Within r2SCAN+rVV10, a C-on-Bi substitution in BiSbTe3 in P2/m, monoclinic (alloy with an ordered atomic arrangement) is found to have a minimum C–Te interatomic distance in charge state +1 of 2.07 angstrom, a displacement of C from the lattice site in charge state +1 of 1.31 angstrom, a minimum C–Te interatomic distance in charge state 0 of 2.09 angstrom, a displacement of C from the lattice site in charge state 0 of 1.32 angstrom, a minimum C–Te interatomic distance in charge state -1 of 2.24 angstrom and a displacement of C from the lattice site in charge state -1 of 0.57 angstrom.